First-principles data

With transition-state theory on optB88-vdW//r²SCAN+rVV10, we obtain for (cyclopentadienyl)tris(dimethylamido)hafnium adsorbed on a full inhibitor layer of benzotriazole (bound by benzotriazole + NH2* → C6H4N3* + NH3; 3.4 per nm²), less one molecule per cell, on a-Si₃N₄ with 4.3 NH₂/nm² and 4.3 NH/nm² (10 Pa gas pressure, 1.16 nm² cell) (remark: not checked against measurements; one patch of a glass that a learned potential made; the slab has a lower form; with estimated vibrations) a log10 of the equilibrium fractional coverage by the intact molecule at 250 °C, ignoring reactions of -4.2.